[r2SCAN molecular dynamics] (111)-oriented Si slab with one Si-H bond per top atom, to which 3.5 HCl per nm² is then added, recoil ejection of SiCl3 from the surface, kick along the outward normal to the group SiCl3 as a whole, which has 1 Si-Si bond to the surface and whose Si lies 1.10 Å below the highest atom, 1.15 nm² cell at 0 K, one trajectory after a recoil of 3.779 eV: E_kin,⊥(SiCl3) at t = 22.79 fs = 3.14 eV, E_kin,⊥(SiCl3) at t = 49.19 fs = 2.13 eV, E_kin,⊥(SiCl3) at t = 82.19 fs = 1.10 eV, E_kin,⊥(SiCl3) at t = 137.19 fs = 0.22 eV